Calculations on a surface N atom (bonded to 2 Si, and to Si of the adsorbate; 1.4 Å below the adsorbate-free surface's top heavy atom) beside the adsorbed product of the step N-H* + N-SiH3* → (N)2SiH2* + H2 (earlier: SiH3(NiPr2) binds at N-H and loses NiPr2 as HNiPr2) on NH2/NH-terminated β-Si3N4(0001) with 6.0 NH2 nm⁻² and 6.0 NH nm⁻² (coverage 0.67 per nm²) with r2SCAN on r2SCAN+rVV10 geometries (remark: the product may have lower forms) yield a Bader charge on N in the ground state of -2.31 e and a Bader atomic charge q(N) in the core-hole final state, hole charge counted of -1.73 e. With DFT-r2SCAN, we obtain for P on N's site next to a vacancy of N in wurtzite GaN (P63mc) (charge -1) a 2-atom average of the N net atomic charge (Bader) at 3.4 Å from the defect center of -1.59 e, a Bader charge of one N atom 4.1 Å from the defect center of -1.62 e, a 2-atom average of the N net atomic charge (Bader) at 4.2 Å from the defect center of -1.61 e, a 2-atom average of the N net atomic charge (Bader) at 4.4 Å from the defect center of -1.60 e and a Bader charge of one Ga atom 5.9 Å from the defect center of 1.61 e.